Computed values

Mn2CuTl3S4 (#8) / a study of an altermagnet's splitting in HSE06 (with r²SCAN's k-mesh correction) (remark: from a coarse k-mesh) / mean altermagnetic splitting in HSE06: 0.060 eV
V2SI2 (I4mm) / a study of an altermagnet's splitting in HSE06 (with r²SCAN+rVV10's k-mesh correction) (remark: from a coarse k-mesh) / mean altermagnetic splitting in HSE06: 0.332 eV
Co2La2O5 (#46) / a test of r²SCAN's magnetic order (no splitting calculated) / mean altermagnetic splitting in HSE06: 0.000 eV
Ni2CsF6 (#227) / a test of r²SCAN+U's magnetic order (no splitting calculated) / mean altermagnetic splitting in HSE06: 0.000 eV
MnCu3K3F12 (#2) / a test of r²SCAN's magnetic order (no splitting calculated) / mean altermagnetic splitting in HSE06: 0.000 eV
3R-NbS2 (R3m) / a test of r²SCAN+rVV10's magnetic order (no splitting calculated) / mean altermagnetic splitting in HSE06: 0.000 eV
hexagonal Mn5Si3 (#193) / a test of r²SCAN's magnetic order (no splitting calculated) / mean altermagnetic splitting in HSE06: 0.000 eV
MoF3 (#221) / a test of r²SCAN+U's magnetic order (no splitting calculated) / mean altermagnetic splitting in HSE06: 0.000 eV
VBr2 (#227) / a test of r²SCAN+U+rVV10's magnetic order (no splitting calculated) / mean altermagnetic splitting in HSE06: 0.000 eV
MnNa2H2O (#160) / a test of r²SCAN's magnetic order (no splitting calculated) / mean altermagnetic splitting in HSE06: 0.000 eV
TcF4 (#64) / a study of an altermagnet's splitting in HSE06 (with r²SCAN's k-mesh correction) (remark: from a coarse k-mesh) / mean altermagnetic splitting in HSE06: 0.016 eV
ThCrSe3 (#62) / a test of r²SCAN's magnetic order (no splitting calculated) / mean altermagnetic splitting in HSE06: 0.000 eV
V2CoO5 (#15) / a test of r²SCAN+U's magnetic order (no splitting calculated) / mean altermagnetic splitting in HSE06: 0.000 eV
Mn2RbPTe (#107) / a study of an altermagnet's splitting in HSE06 (with r²SCAN's k-mesh correction) / mean altermagnetic splitting in HSE06: 0.349 eV
CrCsBr2Cl (#9) / a study of an altermagnet's splitting in HSE06 (with r²SCAN+U's k-mesh correction) (remark: from a coarse k-mesh) / mean altermagnetic splitting in HSE06: 0.085 eV
Pd2F5 (#5) / a study of an altermagnet's splitting in HSE06 (with r²SCAN's k-mesh correction) / mean altermagnetic splitting in HSE06: 0.032 eV